When CH3F adsorbed on Al/Ni-terminated NiAl(110) is calculated with RPBE//rev-vdW-DF2 (remark: the same calculation in rev-vdW-DF2 missed its lab check), the adsorption energy (negative if bound) is 0.10 eV and the formation energy (against CH4(g), HF(g) and H2(g)) is 1.31 eV.
We ran a collision-limit estimate on ωB97M(2)//PBE0-D3(BJ) with Lindemann falloff on the gas-phase reaction CH3NC(CH3)NCH2 → CH3C(N)NCH2 + CH3 (remark: not checked against measurements) and found that its log10 of an upper bound on the rate constant in s⁻¹ (300 °C, in 100 Pa of N2) is -10.6.
When V_O in a-In-Ga-Zn-O (In:Ga:Zn = 4:1:1) (174-atom sample no. 2) is calculated with r2SCAN + transition-state theory (remark: a learned potential made the glass; not checked against measurements; the highest saddle's energy is only estimated; corrected for the glass's own relaxation), the log10 of the defect's diffusivity in cm²/s (charge +2, at 100 °C) is -21.9, the log10 of the defect's diffusivity in cm²/s (charge +2, at 200 °C) is -17.6, the log10 of the defect's diffusivity in cm²/s (charge +2, at 300 °C) is -14.8 and the log10 of the defect's diffusivity in cm²/s (charge +2, at 400 °C) is -12.9.
When TiZrTe₄ [P2/m] (r2SCAN structure, axes b < c < a) is calculated with DFT-r2SCAN (remark: without dispersion, so weakly bound layers or chains may lie too far apart), the mean Fermi velocity is 4.31 ×10⁵ m/s.
When the reaction TiCl4 → TiCl3* + Cl* at a full inhibitor layer of butanethiol (bound by BuSH → C4H9S* + ½ H2; 5.7 per nm²), less one molecule per cell, on bare Ru(0001) (1.57 nm² cell) is calculated with r2SCAN+rVV10 (remark: the inhibitors move aside, over an unknown barrier), the reacting Ti-Cl distance at the transition state is 3.18 Å, the reacting Ti-Ru distance at the transition state is 2.93 Å and the reacting Cl-Ru distance at the transition state is 2.39 Å.
When a single Al adatom on Cu(111) is calculated with r2SCAN+rVV10, the distance to the nearest Cu atom (at its lowest site) is 2.41 Å, the height above the clean surface's outermost atom (at its lowest site) is 1.88 Å, the Bader charge (at its lowest site) is 0.88 e, the magnitude of its Hirshfeld spin moment (at its lowest site) is 0.00 μB and the energy in the hcp hollow less that in the fcc hollow is 0.024 eV.
We ran CCSD(T)//ωB97X-D3(BJ) on the gas-phase dissociative ionization e⁻ + P(OMe)2 → P(OMe)⁺ + OCH3 + 2 e⁻ (remark: not checked against measurements) and found that its thermochemical threshold energy at 0 K is 11.52 eV.
When an isolated neutral Ca–Tl atom pair (lowest electronic state found, relative to the separate atoms) is calculated with scalar-relativistic ωB97M-V (remark: not checked against measurements), the interaction energy (0.3 Å apart) is 9237.3 eV, the interaction energy (0.35 Å apart) is 6216.4 eV, the interaction energy (0.4 Å apart) is 4291.9 eV, the interaction energy (0.45 Å apart) is 3041.2 eV, the interaction energy (0.5 Å apart) is 2218.4 eV and the interaction energy (0.6 Å apart) is 1259.4 eV.
We ran r2SCAN+rVV10//rev-vdW-DF2 on AlH₂F* → AlHF* + H* on Rh(111) (remark: the same calculation in rev-vdW-DF2 missed its lab check; the slab's lower magnetic state isn't used) and found that its energy of the transition state relative to the gas-phase reactant is -4.07 eV.
When the C interstitial (Cᵢ) in β-gallium sesquioxide [C2/m] (charge +2, C1 symmetry, local vibrational mode: the 2nd highest of 3, mainly a stretch of O-C) is calculated with DFT-r2SCAN (remark: its lab check passed, but had no case like this), the harmonic wavenumber is 1285 cm-1, the harmonic wavenumber (¹³C in place of ¹²C at the defect's C) is 1251 cm-1 and the harmonic wavenumber (¹⁸O in place of ¹⁶O at an O 1.31 Å from the defect's C) is 1264 cm-1.
We ran RPBE on rescaled rev-vdW-DF2 geometries on Ga-doped W(100) (one substitutional dopant, site 1.5 Å below the surface) (remark: the same calculation in rev-vdW-DF2 missed its lab check on pure metals) and found that its substitution energy (Ga taken from gaseous GaH3 minus 3/2 H2, W returned to solid W) is -0.20 eV and its segregation energy (from the like site 4.6 Å deep, negative if this site is favored) is -0.16 eV.
When the reaction SiMe3(NMe2) → C5H14NSi* + H* (by C-H scission; SiMe3(NMe2) = (dimethylamino)trimethylsilane) on H-terminated Co(0001) with one H atom in every fcc hollow (0.84 nm² cell) is calculated with optB88-vdW//r2SCAN+rVV10 (remark: not checked against measurements; its electronic state is in doubt), the reaction energy (from the separated reactants to the adsorbed products, with the surface annealed) is 0.89 eV.